Calculated properties

1. L12 AgAu3 in Pm-3m, (111) surface: RPBE energy of hydrogen adsorption with the revised Perdew–Burke–Ernzerhof (RPBE) functional 0.291 eV, RPBE adsorption energy of CO -0.04 eV, RPBE-calculated ΔE_ads(H) − ΔE_ads(CO) 0.33 eV